{"formula": "magnesium at the Σ13 (320) symmetric tilt boundary about the [001] axis in fcc copper", "case": "substituting for Cu, 4.34 solute atoms per nm²", "xc": "r2SCAN + Landauer transport", "remark": "this method missed its lab check on pure metals' clean boundaries; may not be converged", "ΔRA relative to the clean boundary [fΩ m²]": 0.044, "Sharvin-corrected specific resistance [fΩ m²]": 0.162, "average probability of electron reflection [%]": 15.9, "Landauer conductance per unit cross-sectional area [×10¹⁵ S/m²]": 0.9812}
{"formula": "SiMe3Cl adsorbed on β-Si3N4(0001) with 6.0 NH2 and 6.0 NH per nm²", "case": "coverage 0.67 per nm², intact", "xc": "RPBE-D3//r2SCAN+rVV10", "remark": "not checked against measurements", "adsorption energy (negative if bound) [eV]": -0.47}
{"formula": "low-density a-InGaZnO₄ model with ρ = 5.24 g·cm⁻³", "case": "24 In atoms, defect-free, quenched sample 3", "xc": "r2SCAN with semicore states", "remark": "such values missed their lab check, which had only other elements; a learned potential made the glass", "average magnitude of the ¹¹⁵In quadrupole coupling constant C_Q over all In atoms [MHz]": 244, "average absolute nuclear quadrupole coupling constant (C_Q) of ¹¹⁵In for the 15 sites with 5-fold oxygen coordination [MHz]": 263, "average absolute nuclear quadrupole coupling constant (C_Q) of ¹¹⁵In for the 7 sites with 6-fold oxygen coordination [MHz]": 193}
{"formula": "antipolar Pbca ZrO₂ with cation-site fractions of 12.5% V and 3.12% compensating vacancies", "case": "stress-free, one quasi-random Zr27V4O64 cell", "xc": "r2SCAN+rVV10", "mean q_B(V) [e]": 2.32, "mean q_B(Zr) [e]": 2.68, "mean q_B(O) [e]": -1.28}
{"formula": "gaseous Ir(EtCp)(cod)", "case": "name: (1,5-cyclooctadiene)(ethylcyclopentadienyl)iridium", "xc": "ωB97M-V//ωB97X-D3(BJ)", "remark": "not checked against measurements", "ionization energy without geometry relaxation [eV]": 7.07, "adiabatic IP [eV]": 6.56}
{"formula": "diamond cubic Si", "case": "C_Si–Au_Si pair, charge -1, spin 1, about C3v symmetry, nucleus: Si with 4 Si at 2.35 to 2.38 Å, 5.51 Å from the atom with the most spin, mean of 3 alike", "xc": "PBEsol on HSE06 geometries", "Voronoi spin population of the atom [electrons]": 0.008}
{"formula": "a 6-atom Cu cluster on monolayer h-BN", "case": "lowest form found, unreacted with the surface", "xc": "rev-vdW-DF2", "remark": "the same calculation in r2SCAN+rVV10 missed its lab check", "average adatom–adatom binding energy per atom of the cluster, isolated-adatom reference (positive = attractive) [eV]": 1.67, "dissociation energy for loss of one atom as an isolated adatom [eV]": 2.46, "E_f/atom, referenced to the bulk metal [eV]": 1.57, "average energy per atom needed to remove all atoms of the cluster from the surface to vacuum as free atoms [eV]": 2.03, "binding energy relative to separate adsorbed clusters of 4 and 2 atoms (positive if bound) [eV]": 1.98, "binding energy relative to separate adsorbed clusters of 3 and 3 atoms (positive if bound) [eV]": 2.94}
{"formula": "wurtzite GaN", "case": "point defect Fᵢ, net spin 0 μB at charge +1 and 1 μB at charge 0", "xc": "HISS", "remark": "a lower electronic state was found; one charge is never the lowest (negative U); from an extrapolated curve; such values missed their lab check", "Franck–Condon relaxation energy in charge state 0 after a vertical transition from charge state +1 [eV]": 4.48}